DFT results

* CoGeF4 in C2/c: DFT (PBEsol) lowest optical phonon at the zone centre (negative if imaginary) -111.9 cm⁻¹
* Co4CuIn3 in P4/mmm: DFT (PBEsol) lowest optical phonon at the zone centre (negative if imaginary) 83.16 cm⁻¹
* NbRh4Al in F-43m: hybrid DFT (HSE06) lowest optical phonon at the zone centre (negative if imaginary) -145.7 cm⁻¹
* C14H16Ag2N6O8 in P-1, at 2 GPa: HSE06+D3(BJ) lowest optical phonon at the zone centre (negative if imaginary) 41.44 cm⁻¹
* MgSiCl6 in R-3: PET-MAD-S 1.6 (machine-learned potential) lowest optical phonon at the zone centre (negative if imaginary) 126.4 cm⁻¹
* CaLaNi2Si4 in Amm2: DFT (PBEsol) lowest optical phonon at the zone centre (negative if imaginary) 117.7 cm⁻¹
* MgHgTe2 in C2/c: DFT (r2SCAN) lowest optical phonon at the zone centre (negative if imaginary) 21.05 cm⁻¹
* CaZnAsH in R-3m: MACE-MPA-0 (machine-learned potential) lowest optical phonon at the zone centre (negative if imaginary) 75.19 cm⁻¹